First-principles data

orthorhombic ordered Sn0.5Ge0.5Se2 (space group P2221, no. 17), 2 + 2 superlattice by MACE-MPA-0+D3(BJ) (machine-learned potential) -> formation energy per atom -0.30 eV atom⁻¹
tetragonal TiCo2Rh (space group P4/mmm, no. 123) by MACE-MPA-0 (machine-learned potential) -> mean atomic volume 12.7 Å^3/atom
CrB4 (space group Pnnm) by GGA-PBEsol -> DOS within ~0.4 eV of EF 0.117 states/eV per atom
tetragonal Y4Zn2MgAl (space group P4/mmm, no. 123), 1 + 1 superlattice by PET-OMAD-S (machine-learned potential) -> stiffness matrix element C44 49.26 GPa, ν_VRH 0.268, polycrystalline P-wave velocity 4.391 km s⁻¹, transverse wave speed cT in a polycrystalline solid 2.474 km s⁻¹, ΘD (elastic) 287.4 K